Calculated properties

hexagonal NiSc5N4 in P63/mmc, hexagonal; r2SCAN, with independent particles; 193 nm k value of the film: 1.49; film RI at 193 nm: 2.05
Ge2SiAs in R-3; r2SCAN+D4; aa component of the lattice thermal conductivity tensor at 300 K (BTE with r2SCAN force constants): 13.18 W/m·K; κ_lat,b (300 K, BTE, r2SCAN): 13.18 W/m·K; c-axis κ_lat at 300 K from first-principles Boltzmann transport (r²SCAN): 17.65 W/m·K; four-phonon (4ph) share of scattering among the phonons responsible for heat transport at 300 K from the Peierls–Boltzmann equation in r2SCAN: 5.1 %; cutoff MFP giving half of the total lattice thermal conductivity at 300 K by the BTE with the r2SCAN meta-GGA: 277.6 nm; isotopically pure average lattice thermal conductivity at 300 K (r2SCAN, BTE): 15.23 W/m·K
orthorhombic La6MgCo2 in Immm, orthorhombic; r2SCAN; total magnetic moment per atom: 0.00 μB/atom
tetragonal CuGa3As2Se2 in P-4m2, tetragonal; r2SCAN; crystal density: 5.40 g cm⁻³; signed distance to the hull of all other phases (positive above): 9 meV/atom; cohesive energy (E_coh): 3.41 eV atom⁻¹
monoclinic Sb4BO6(BO3) in P21, monoclinic; HSE06; ion-clamped dielectric constant: 2.62; min. optical phonon freq. (Γ point): 8 1/cm; ω_max(Γ) with LO–TO splitting: 1481 1/cm
trigonal ZnGa3ON3 in P3m1, trigonal; r2SCAN; cell volume per atom: 11.5 Å3/atom
Sc3S4 in Cmmm; r2SCAN; ω_log (r2SCAN): 26.3 meV; r2SCAN product λ⟨ω²⟩ of EPC constant and mean square phonon frequency: 191 meV²
tetragonal Sr4Ta3VO12 in I41/a, tetragonal; r2SCAN; E_form: -3.20 eV atom⁻¹
orthorhombic CdInAlS4 in Imma, orthorhombic; r2SCAN+rVV10; crystal density: 4.28 g cm⁻³; cohesive energy (E_coh): 3.76 eV atom⁻¹
orthorhombic Rb5SnP3 in Pnma, orthorhombic, temperature: 300; r2SCAN; largest principal value of the r2SCAN BTE lattice thermal conductivity tensor at 300 K: 0.42 W/m·K; isotopically pure average lattice thermal conductivity at 300 K (r2SCAN, BTE): 0.37 W/m·K; four-phonon (4ph) share of scattering among the phonons responsible for heat transport at 300 K from the Peierls–Boltzmann equation in r2SCAN: 17.0 %; cutoff MFP giving half of the total lattice thermal conductivity at 300 K by the BTE with the r2SCAN meta-GGA: 6.5 nm; aa component of the lattice thermal conductivity tensor at 300 K (BTE with r2SCAN force constants): 0.31 W/m·K; κ_lat,b (300 K, BTE, r2SCAN): 0.42 W/m·K
orthorhombic Ra2HfO4 in Pnma, orthorhombic; HSE06; E_form: -2.94 eV atom⁻¹
orthorhombic K5Na2LiSi8 in Pbca, orthorhombic; r2SCAN; largest principal value of the r2SCAN BTE lattice thermal conductivity tensor at 300 K: 0.49 W/m·K
monoclinic SrYTiN3 in C2/c, monoclinic; r2SCAN; crystal density: 4.80 g cm⁻³; signed distance to the hull of all other phases (positive above): 81 meV/atom; cohesive energy (E_coh): 5.81 eV atom⁻¹
tetragonal Ag2Hg2AsI2Br in P-4m2, tetragonal; r2SCAN; total magnetic moment per atom: 0.00 μB/atom
tetragonal AgCu3O4 in P42/m, tetragonal; r2SCAN+U; calculated lowest direct bandgap: 0.38 eV
rhombohedral AgAuPa2N4 in R-3m, rhombohedral; HSE06; total magnetic moment per atom: 0.00 μB/atom
cubic Nb6InSn in Pm-3, cubic; PBEsol; elastic shear modulus: 22 GPa; modulus of elasticity: 64 GPa
orthorhombic Fe2Ir in Cmcm, orthorhombic; r2SCAN; elastic shear modulus: 104 GPa; modulus of elasticity: 269 GPa
tetragonal Tl2SrF4 in I4/mmm, tetragonal; HSE06 with spin-orbit coupling where it matters, at 300 K; m*_DOS,h (HSE06): 5.20 m_e
orthorhombic MgScCrS4 in Imma, orthorhombic; r2SCAN; elastic shear modulus: 31 GPa; modulus of elasticity: 82 GPa
monoclinic Cu2ZrTe2Se in C2/m, monoclinic, (10-1) surface plane; r2SCAN; γ_surf: 0.28 J/m²
trigonal YIn5N6 in P31m, trigonal; r2SCAN; crystal density: 6.46 g cm⁻³; signed distance to the hull of all other phases (positive above): 46 meV/atom; cohesive energy (E_coh): 4.10 eV atom⁻¹
monoclinic MgSb2 in P21/c, monoclinic; r2SCAN+rVV10; cell volume per atom: 35.3 Å3/atom
orthorhombic CuSbTeS in Pnma, orthorhombic; HSE06; calculated energy gap: 0.94 eV
rhombohedral CuZnS2 in R3m, rhombohedral; r2SCAN; E_form: -0.59 eV atom⁻¹
rhombohedral Sc2B2N in R-3m, rhombohedral; r2SCAN; elastic shear modulus: 182 GPa; modulus of elasticity: 418 GPa
orthorhombic CdGa2SnN4 in Pmn21, orthorhombic; DD-r2SCANH with spin-orbit coupling; DD-r²SCANH direct–fundamental gap difference Eg,dir − Eg: 0.00 eV
trigonal MoSe2 (molybdenum diselenide) in P31m, trigonal, (0001) surface plane; r2SCAN+rVV10 (remark: perhaps lowered by a distortion); γ_surf: 0.23 J/m²
tetragonal Ni2Cu3Be4Ga in P4/mmm, tetragonal; r2SCAN; total magnetic moment per atom: 0.00 μB/atom
orthorhombic HoScPd in Pnma, orthorhombic; r2SCAN, from the Fermi surface; average unscreened plasma frequency: 2.29 eV
rhombohedral Ta2Si2P5 in R3m, rhombohedral, (0001) surface plane; r2SCAN+rVV10; vacuum work function: 5.77 eV
Pd2Cu3 in I4/mmm; r2SCAN; room-temperature resistivity: 2.3 micro-ohm cm